Calculated properties

Q: What does r2SCAN give for Rb2KTiOF5 (space group I4mm)?
A: The DOS effective mass m_d* of the conduction band is 18 m0, the 300 K effective density of conduction-band states N_C is 1.9e+21 cm^-3, the energy distance from the lowest conduction band to the next is 0.69 eV, the effective mass (holes) is 11 m0, the m_dh* is 15 m0 and the valence band effective density of states N_v at 300 K is 1.4e+21 cm^-3.

Task: estimate the r²SCAN+rVV10 result for GeK2SSe2 (space group P-1).
Answer: Ge–S nearest-neighbor distance 2.29 Å, Ge–Se nearest-neighbor distance 2.30 Å and K–Se nearest-neighbor distance 3.25 Å

Q: What does r2SCAN give for AlGeSc2 (space group P21/m)?
A: The DOS at E_F is 0.60 per eV per atom.

Task: estimate the r2SCAN result for Ni14PtRh (space group Amm2).
Answer: N_3d(E_F) of Ni in states/(eV·Ni atom) 1.03, N_4d(E_F) of Rh in states/(eV·Rh atom) 0.83 and N_5d(E_F) of Pt in states/(eV·Pt atom) 0.50

Q: What does r2SCAN give for AsAu3Sr2 (space group Fmmm)?
A: The CIELAB lightness L* is 75, the CIELAB a* is 1, the colour coordinate b* is 6 and the CIE 1976 a,b chroma is 6.

Task: estimate the r²SCAN+U result for Fe2V4O13 (space group P21/c).
Answer: elastic stiffness C46 8.2 GPa

Task: estimate the r2SCAN result for Ta2PdPt6 (space group C2/m).
Answer: real dielectric function ε_1(633 nm) 1.4 and imaginary part of the dielectric function at 633 nm 31

Q: What does r2SCAN give for Mg2Ti (space group P-3m1)?
A: The closest Ti–Ti contact distance is 2.79 Å, the closest Mg–Mg contact distance is 3.07 Å and the Mg–Ti nearest-neighbor distance is 3.07 Å.

Q: What does r²SCAN+U give for O12VW4 (space group Fmmm)?
A: The total magnetic moment per atom is 0.0 Bohr magnetons per atom.

Q: What does r2SCAN give for Fe5Ir4 (space group I4/mmm)?
A: The mean Bader atomic volume of iron is 10.4 Å3 and the mean Bader atomic volume of iridium is 16.7 Å3.

Task: estimate the r2SCAN result for VCo4Ga5 (space group P4/mmm).
Answer: plasma frequency 2.78 eV, root-mean-square Fermi velocity 3.96 ×10⁵ m/s, ρ_0λ product 26.2 ×10⁻¹⁶ Ω m², ω_p,min 2.19 eV, plasma frequency along the direction where it is highest 3.04 eV and ρ_0λ along the best axis 22.0 ×10⁻¹⁶ Ω m²

Q: What does r2SCAN give for Hf4IrGa3 (space group Pmm2) (remark: metallic, and in good metals electrons carry most of the heat)?
A: The bulk-to-shear modulus ratio is 2.15, the longitudinal sound velocity is 4.35 km/s, the v_t is 2.33 km/s, the average speed of sound is 2.60 km/s, the Debye temp. is 293 K and the κ_min is 0.72 W/m·K.

Task: estimate the r²SCAN+rVV10 result for C11H11N3O (space group P-1).
Answer: N 2p orbital occupancy per atom 3.5 and barycentre of the filled part of the N 2p band referenced to the valence band edge E_v -4.30 eV

Q: What does r²SCAN+rVV10 give for Rb2K2ZnAs2 (space group R-3m)?
A: The Rb 4p orbital occupancy per atom is 6.0, the barycentre of the filled part of the Rb 4p band referenced to the valence band edge E_v is -11.84 eV, the K 3p orbital occupancy per atom is 6.0, the barycentre of the filled part of the K 3p band referenced to the valence band edge E_v is -14.44 eV, the Zn 3d orbital occupancy per atom is 10 and the barycentre of the filled part of the Zn 3d band referenced to the valence band edge E_v is -6.68 eV.

Task: estimate the r2SCAN result for BeH3Rb (space group P21/c).
Answer: DOS effective mass m_d* of the conduction band 2.0 m0, 300 K effective density of conduction-band states N_C 6.9e+19 cm^-3, energy distance from the lowest conduction band to the next 0.09 eV, effective mass (holes) 1.4 m0, m_dh* 1.5 m0 and valence band effective density of states N_v at 300 K 4.6e+19 cm^-3

Task: estimate the r2SCAN result for B2Ni2Zr (space group Cmc21).
Answer: closest B–B contact distance 1.78 Å, Ni–B nearest-neighbor distance 2.06 Å and Zr–B nearest-neighbor distance 2.57 Å

Task: estimate the r2SCAN result for Na6O(AsO4)Br (space group F-43m).
Answer: average electron effective mass 0.42 m0

Q: What does r2SCAN give for As2CuMn2O2Sr2 (space group I-4m2)?
A: The elastic stiffness C11 is 174 GPa, the elastic stiffness C12 is 63.0 GPa, the elastic stiffness C13 is 43.8 GPa, the elastic stiffness C33 is 98.8 GPa, the elastic stiffness C44 is 59.8 GPa and the elastic stiffness C66 is 70.9 GPa.

Task: estimate the r²SCAN+U result for FeLiO8Se2 (space group C2/m).
Answer: Se–O nearest-neighbor distance 1.60 Å, Fe–O nearest-neighbor distance 1.97 Å and Li–O nearest-neighbor distance 1.99 Å

Q: What does r2SCAN give for BCo4Tb (space group P6/mmm)?
A: The ρλ figure of merit along the worst transport axis is 18.1 ×10⁻¹⁶ Ω m² and the transport spin polarization P_t is 41 %.

Q: What does r2SCAN give for Pd3TaTi2 (space group Cmmm)?
A: The mean Bader charge on titanium atoms is 1.26 e, the mean Bader charge on tantalum atoms is 0.81 e and the mean Bader charge on palladium atoms is -1.11 e.

Task: estimate the r²SCAN+U result for FeO5PaRb (space group C2/c).
Answer: Rb 4p orbital occupancy per atom 6.0, barycentre of the filled part of the Rb 4p band referenced to the valence band edge E_v -8.74 eV, Fe 3d orbital occupancy per atom 5.7, barycentre of the filled part of the Fe 3d band referenced to the valence band edge E_v -4.98 eV, Pa 6d orbital occupancy per atom 1.6 and barycentre of the filled part of the Pa 6d band referenced to the valence band edge E_v -3.08 eV

Q: What does HSE06 give for C13H11BrO2S (space group P-1)?
A: The calculated E_g is 4.0 eV.

Task: estimate the r²SCAN+U result for Fr2NaVF6 (space group C2/m).
Answer: formation energy -3.1 eV per atom

Q: What does r2SCAN give for Mg3RuPd2Ga3 (space group P-62m)?
A: The N_4d(E_F) of Ru in states/(eV·Ru atom) is 0.39, the N_4d(E_F) of Pd in states/(eV·Pd atom) is 0.15, the N_4s(E_F) of Ga in states/(eV·Ga atom) is 0.059 and the N_4p(E_F) of Ga in states/(eV·Ga atom) is 0.45.

Task: estimate the r2SCAN result for MnNi3Al4 (space group P4/mmm).
Answer: mean Bader atomic volume of manganese 15.8 Å3, mean Bader atomic volume of nickel 17.9 Å3 and mean Bader atomic volume of aluminum 7.1 Å3

Task: estimate the r²SCAN+U result for KVP2O7 (space group P21/c).
Answer: bulk modulus B_0 56 GPa

Task: estimate the r2SCAN result for F6Rb3Y (space group Fm-3m).
Answer: electric field gradient V_zz at Y 0.00 ×10²¹ V/m², electric field gradient V_zz at F -0.99 ×10²¹ V/m² and asymmetry parameter of the electric field gradient at F 0.00

Q: What does r2SCAN give for AlPb3Zr5 (space group P63/mcm)?
A: The bulk modulus B_0 is 106 GPa.

Q: What does r²SCAN+rVV10 give for LaOSbSe2 (space group P4/nmm)?
A: The mean Bader charge on lanthanum atoms is 2.05 e, the mean Bader charge on antimony atoms is 1.00 e, the mean Bader charge on oxygen atoms is -1.34 e and the mean Bader charge on selenium atoms is -0.86 e.

Task: estimate the r²SCAN+rVV10 shifted to the HSE06 gap result for C9H16CuN2O7 (space group P-1).
Answer: long-wavelength limit of the optical refractive index n_∞ 1.60, high-frequency relative permittivity 2.56, refractive index at 589 nm 1.62, long-wavelength Δn 0.219, birefringence at 589 nm 0.234 and Abbe value 48

Task: estimate the r2SCAN result for AgAu3Ba4 (space group Pmm2).
Answer: electric field gradient V_zz at Ag 5.62 ×10²¹ V/m² and asymmetry parameter of the electric field gradient at Ag 0.44